Computed values

ordered In$_{0.5}$Al$_{0.5}$P$_{0.5}$As$_{0.5}$ (#156) by DFT (r2SCAN) => bulk modulus K 71 GPa
Ba$_{2}$IrScO$_{6}$ (#225) by DFT (r2SCAN) => bulk modulus K 164 GPa